First-principles data

- monoclinic Rb$_{4}$CaCdSn$_{2}$ (C2/m): LAK (remark: doubtful: it includes the strain energy of another functional's geometry) energy of mixing from Rb2CdSn and Rb2CaSn in the Cmcm structure -19.13 meV/atom